First-principles data

α-cristobalite SiO2(101) with a single-silanol density of 4.9 nm⁻², band of the rock of CH3 bonded to Si (the 2nd highest in wavenumber of 4 such; one mode per cell) at the reacting site after the step O-H* + SiMe3Cl → O-SiMe2Cl* + CH4, cell covering 1.6 square nanometres; rev-vdW-DF2 (remark: not checked against measurements; the product may have lower forms); integrated IR absorption intensity per cell, polarised along the surface normal: 1.6 km/mol